Calculated properties

Compound, Symmetry, Functional, Heat of formation [eV atom⁻¹]
MoReTe4, P-6m2, DFT-LDA, -0.04
ZrTiNb2N4, R3m, DFT (PBEsol), -1.57
Ti2TaNbRu4, P4/mmm, PET-OMat-S (machine-learned potential), -0.49
CoPtNi, P3m1, DFT (PBEsol), 0.02